Simulation summary

crystal & space group & case & theory & outward relaxation of surface Zr atoms relative to the slab center [Å] \\
\hline
orthorhombic SnZr2 & Pnma, #62 & (001)-oriented surface, top layer Zr, then Sn & r2SCAN & -0.38 \\